Computed values

When antifluorite Rb2Se [Fm-3m] (+2.4% biaxial strain in the (110) plane, other dimensions held) is calculated with PBE, the lowest q = 0 optical phonon frequency ν_opt (minus sign if imaginary) is 68.92 cm^-1, the ε_∞ (isotropic average) is 3.327 and the n_∞ (orientational average) is 1.824.